Calculated properties

We ran r2SCAN meta-GGA on SnHgS2 (P-3m1) and found that its formation energy is -0.36 eV per atom.